First-principles data

Task: estimate the r²SCAN+U result for SrLaCuRuO6 in Pc.
Answer: n(La 5d) per atom summed over filled states 1.1, lanthanum 5d band centre (filled states only, valence band top at zero) -3.23 eV, n(La 4f) per atom summed over filled states 0.2, lanthanum 4f band centre (filled states only, valence band top at zero) -2.23 eV, n(Cu 3d) per atom summed over filled states 9.1 and copper 3d band centre (filled states only, valence band top at zero) -3.84 eV

Q: What does r²SCAN+U give for Mn2Ac2BaO7 in I4/mmm?
A: The volume per atom is 14.0 Å^3/atom.

Q: What does r²SCAN give for RhBaKF6 in F-43m?
A: The average net Bader charge per K atom is 0.90 e, the average net Bader charge per Ba atom is 1.75 e, the average net Bader charge per Rh atom is 1.58 e and the average net Bader charge per F atom is -0.71 e.

Task: estimate the r²SCAN result for Ba6Rh5O15 in R32.
Answer: magnetization M 0.00 Bohr magnetons per atom

Task: estimate the r²SCAN+rVV10 result for IrLa6Sb2 in P-62m.
Answer: DOS at EF 0.85 per eV per atom

Task: estimate the HSE06 result for ZrSc2Ba3O9 in P-3m1.
Answer: calculated electronic band gap 0.00 eV

Q: What does r²SCAN+rVV10 give for C12H28N12O2 in P-1?
A: The DOS effective mass md* of the conduction band is 12 mₑ, the effective density of states in the conduction band at 300 K is 1e+21 per cm³, the energy difference between the first and second conduction bands is 2.51 eV, the valence band DOS mass is 26 mₑ, the effective density of states in the valence band at 300 K is 3.3e+21 per cm³ and the energy separation ΔE to the next valence band is 0.37 eV.

Q: What does r²SCAN give for PtYSi in Pnma?
A: The G-modulus is 68.0 GPa, the E-modulus is 176 GPa, the Poisson's ratio is 0.29, the volumetric mass density is 9.28 g/cc, the modulus of hydrostatic compression is 138 GPa and the universal elastic anisotropy (AU) is 0.27.

Task: estimate the r²SCAN result for NbV2Ir3 in P4/mmm.
Answer: volume per atom 14.4 Å^3/atom

Q: What does r²SCAN give for Ca3NiAl3Sn2 in P-62m?
A: The ΔHf is -0.49 eV atom⁻¹.

Q: What does r²SCAN shifted to the HSE06 gap give for GaCsH2 in Pnma?
A: The long-wavelength refractive index is 2.20, the ion-clamped dielectric constant is 4.85, the n(589 nm) is 3.08, the long-wavelength birefringence is 0.639, the Δn at 589 nm is 2.462 and the direct-transition absorption onset at α = 1 × 10⁴ cm⁻¹ is 1.95 eV.

Q: What does r²SCAN give for PdCa4N in C2/c?
A: The DOS at EF is 0.40 per eV per atom.

Task: estimate the r²SCAN + SOC result for C15H24Cl2FeN24O8 in R3.
Answer: ΔSO 0.078 eV, valence-band spin splitting 0.00 meV and spin-orbit-induced spin splitting in the conduction band 0.00 meV

Task: estimate the r²SCAN result for PtRh4Sr2B4 in Fmmm.
Answer: average net Bader charge per Sr atom 1.39 e, average net Bader charge per Rh atom -0.41 e, average net Bader charge per Pt atom -0.83 e and average net Bader charge per B atom -0.08 e

Q: What does r²SCAN give for Tc2RaO8 in C2/m?
A: The DOS effective mass md* of the conduction band is 7.2 mₑ, the effective density of states in the conduction band at 300 K is 4.9e+20 per cm³, the energy difference between the first and second conduction bands is 0.02 eV, the effective mass of holes is 3.6 mₑ, the valence band DOS mass is 8.8 mₑ and the effective density of states in the valence band at 300 K is 6.6e+20 per cm³.

Q: What does r²SCAN+rVV10 give for ScYSb2 in P4/mmm?
A: The resistivity–mean free path product along the worst axis is 73.9 ×10⁻¹⁶ Ω m².

Q: What does r²SCAN give for SnAu11Ba in C2/m?
A: The density of states at the Fermi energy including spin-orbit interaction is 0.26 per eV per atom.

Task: estimate the r²SCAN result for CrLaS3 in Pnma.
Answer: elastic tensor component C44 55.9 GPa, elastic tensor component C55 50.3 GPa and elastic tensor component C66 65.9 GPa

Q: What does r²SCAN give for BaPt2InGa in P4/nmm?
A: The ⟨V_Bader⟩(Ba) is 24.5 Å^3, the ⟨V_Bader⟩(Pt) is 26.4 Å^3, the ⟨V_Bader⟩(In) is 20.5 Å^3 and the ⟨V_Bader⟩(Ga) is 14.7 Å^3.

Q: What does r²SCAN+rVV10 give for GaCuI3Cl in P1?
A: The modulus of the gallium nuclear quadrupole coupling e²Qq/h is 1.56 MHz, the highest Ga NQR frequency is 0.860 MHz, the electric field gradient Vzz at Cl is 15.8 ×10²¹ V/m², the asymmetry parameter of the electric field gradient at Cl is 0.56, the modulus of the chlorine nuclear quadrupole coupling e²Qq/h is 31.3 MHz and the highest Cl NQR frequency is 16.4 MHz.

Task: estimate the r²SCAN result for ThRh2Cd in P4/mmm.
Answer: electric field gradient Vzz at Cd -1.80 ×10²¹ V/m² and asymmetry parameter of the electric field gradient at Cd 0.00

Task: estimate the r²SCAN result for Ag2RhF6 in P42/mnm.
Answer: resistivity–mean free path product along the worst axis 134 ×10⁻¹⁶ Ω m² and charge-current spin polarization Pj -100 %

Q: What does r²SCAN give for TcLaO4Cl in C2/m?
A: The n(O 2p) per atom summed over filled states is 4.7, the oxygen 2p band centre (filled states only, valence band top at zero) is -4.44 eV, the n(Cl 3p) per atom summed over filled states is 5.4 and the chlorine 3p band centre (filled states only, valence band top at zero) is -2.47 eV.

Task: estimate the r²SCAN result for GaRh4TiMg2 in P4/mmm (remark: metallic, and in good metals electrons carry most of the heat).
Answer: B/G 2.00, speed of longitudinal sound waves 5.88 km/s, shear-wave speed cs 3.22 km/s, vm 3.59 km/s, Debye temperature θD 442 K and κ_min 1.2 W/(m K)

Q: What does r²SCAN+rVV10 give for BaRb6Br8 in Fm-3m?
A: The ⟨V_Bader⟩(Rb) is 29.8 Å^3, the ⟨V_Bader⟩(Ba) is 28.0 Å^3 and the ⟨V_Bader⟩(Br) is 47.7 Å^3.

Q: What does r²SCAN give for Ga5PtPdSr in Imm2?
A: The 400–700 nm absorption cross section per volume of a sphere in water in the small-particle limit is 18 μm²/μm³ and the 700–1350 nm absorption cross section per volume of a sphere in water in the small-particle limit is 3.8 μm²/μm³.

Task: estimate the r²SCAN result for Rh8Mg3B6 in Fmmm.
Answer: elastic tensor component C44 83.2 GPa, elastic tensor component C55 56.2 GPa and elastic tensor component C66 75.8 GPa

Q: What does r²SCAN give for LiFr2AsO4 in Cmc21?
A: The effective electron mass in the b direction is 0.33 mₑ, the me*[001] is 0.37 mₑ and the electron effective mass along the a axis is 0.39 mₑ.

Q: What does r²SCAN give for Y3TiFe8 in R3m?
A: The Y-4d N(EF) per eV per Y atom is 0.31, the Ti-3d N(EF) per eV per Ti atom is 0.29 and the Fe-3d N(EF) per eV per Fe atom is 0.36.

Task: estimate the r²SCAN+rVV10 result for AuSrBaN in Cmcm.
Answer: bulk modulus B0 49 GPa

Task: estimate the r²SCAN result for In5PdCo4 in P4/mmm.
Answer: DOS at EF 0.45 per eV per atom

Task: estimate the r²SCAN shifted to the HSE06 gap result for VNbLi2S4 in P-6m2.
Answer: index of refraction at 589 nm for light polarized perpendicular to the c-axis 4.83 and refractive index nc at 589 nm 2.99